Simulation summary

HSE06 run on AgCu3Ga4Se8 (silver copper gallium selenide) in No. 1 finished: theoretical band gap = 1.37 eV
HSE06 run on Al3O3N in No. 166 finished: theoretical band gap = 5.90 eV
HSE06 run on Sc3TaO7 (scandium tantalum oxide) in No. 63 finished: average volume per atom = 11.4 Å³/atom
r²SCAN run on Er2ZnS4 (erbium zinc sulfide) in No. 62 finished: electronic contribution to the dielectric constant from r2SCAN = 5.54